{"formula": "TiTaN2", "sg": "P4/mmm", "xc": "r²SCAN", "majority-minus-minority spin polarisation of the current [%]": 0.00, "ωp,min over all directions [eV]": 9.42, "free-carrier plasma frequency along the direction where it is highest [eV]": 9.65, "ρλ product [10⁻¹⁶ Ω m²]": 5.0, "resistivity × electron MFP, best axis [10⁻¹⁶ Ω m²]": 5.0, "highest ρλ among the transport axes [10⁻¹⁶ Ω m²]": 5.0}
{"formula": "CdIn2Sn", "sg": "P4/mmm", "xc": "r2SCAN+rVV10", "majority-minus-minority spin polarisation of the current [%]": 0.00, "root-mean-square Fermi speed ⟨v_F²⟩^(1/2) [10⁵ m/s]": 14.09, "ωp,min over all directions [eV]": 9.08, "ρλ product [10⁻¹⁶ Ω m²]": 8.5, "resistivity × electron MFP, best axis [10⁻¹⁶ Ω m²]": 8.4, "highest ρλ among the transport axes [10⁻¹⁶ Ω m²]": 8.5}